[r²SCAN+U] Mg4VO5 (I4/m), (310) surface, ending in Mg4VO5 over Mg4VO5: computed forbidden gap width at the crystal surface = 1.21 eV
[r²SCAN+rVV10] monoclinic Ba₂GeTe₂Se₂ (10-1) surface (P2₁/m), top layer Ba, then Te: computed forbidden gap width at the crystal surface = 1.11 eV
[r2SCAN] monoclinic TlIn₃S₅ (010) surface (C2/m), top layer TlIn₃S₅, then TlIn₃S₅: computed forbidden gap width at the crystal surface = 1.76 eV
[r²SCAN+U] triclinic CaCrP₂O₇ (101) surface (P-1), top layer 2 O, then Cr: computed forbidden gap width at the crystal surface = 1.23 eV
[r2SCAN] ZnScRhO4 (Imma), (011) surface, ending in half a plane of Sc over Zn: computed forbidden gap width at the crystal surface = 0.92 eV
[r2SCAN] orthorhombic SrCu₃O₄ (111) surface (Cmmm), top layer O, then Cu, O and SrCu: computed forbidden gap width at the crystal surface = 0.47 eV
[r²SCAN+U] monoclinic Fe₂O(SO₄)₂ (110) surface (C2/m), top layer a half-occupied layer of O, then O, S, a half-occupied layer of O and Fe: computed forbidden gap width at the crystal surface = 2.22 eV
[r2SCAN] orthorhombic ordered Sr₀.₅Ca₀.₅SnO₃ (110) surface (Pmn2₁), top layer Sr (out of SrO), then O, O (out of SrO) and O: computed forbidden gap width at the crystal surface = 2.14 eV